Calculated properties

Task: estimate the r²SCAN result for Ti$_7$Ru$_6$Os$_3$Sb$_4$ (R3m, #160).
Answer: volume per atom 16 Å³/atom